DFT results

Ru diffusing by the vacancy mechanism in MoP (molybdenum monophosphide) [P-6m2] (on Mo's site, paired with a vacancy of Mo, rich limits set by the pure elements or spontaneous vacancies, ignoring other compounds) was studied in DFT-r2SCAN (remark: this method missed its lab check; a structure wasn't relaxed in its final electronic state; a saddle isn't fully relaxed; diffusion in real samples may be far faster), where its Ea for diffusion, equilibrium cv, Mo-rich equals 6.02 eV and its Ea for diffusion, equilibrium cv, P-rich equals 4.60 eV.
Zn on In's site in zinc-blende InAs [F-43m] was studied in r²SCAN+rVV10, where its zinc Bader net charge at a total defect charge of -1 equals 0.60 e.